Simulation summary

At the HSE06 hybrid DFT level, the (100) face of monoclinic CoPd₂ (C2/m, #12) (14.5 Å slab) shows a magnetization M of 0.95 μ_B/atom.
According to DFT (PBEsol), the (001) surface of GdP5 (P21/m) (5.2 Å film) (remark: doubtful: the cells may differ in a second way, such as a distortion that only some of them made, so their differences needn't come from the stated change) has a magnetization M of 1.10 μ_B/atom.
According to MS1, an atomically thin sheet of hexagonal MnS₂ (P6₃mc, #186) (4-layer) has a magnetization M of 1.00 μ_B/atom.
At the r2SCAN meta-GGA level, the (100) face of tetragonal BaMnRuP₂ (I4̄m2, #119) (7.8 Å slab) shows a magnetization M of 0.59 μ_B/atom.
According to r²SCAN+rVV10, trigonal BaMoWO₆ (P312, #149) has a magnetization M of 0.22 μ_B/atom.
According to DFT (PBEsol), the (100) surface of CeTiGe (P4/nmm) (4.0 Å film) has a magnetization M of 0.62 μ_B/atom.
At the MGGAC level, the (100) surface of MnPdNiGa (I-4m2) (5.7 Å film) shows a magnetization M of 1.19 μ_B/atom.
At the HSE06 hybrid DFT level, a (001) film of BaSr (about 10 Å thick, with Eu for the outermost Sr) shows a magnetization M of 1.89 μ_B/atom.